Within r²SCAN+SOC, AgCu₆ [R3̄] is found to have an electronic DOS in a window of about ±0.2 eV centered on the Fermi energy of 0.297 states/eV per atom.
The (11-20) surface of CrN2 [P-6m2] (8.0 Å film) was studied in r²SCAN+rVV10 (remark: doubtful), where its largest local magnetic moment (spin contribution) equals 2.459 Bohr magnetons.
Within r²SCAN+D3(BJ), TaWO₄ [Cm] is found to have a V/N of 11.9 Å³ per atom.
Within vdW-DF-cx+SOC, the (010) surface plane of PuNiC₂ [Amm2] (film thickness 4.5 Å) is found to have a magnetic moment per atom of 1.24 Bohr magnetons per atom.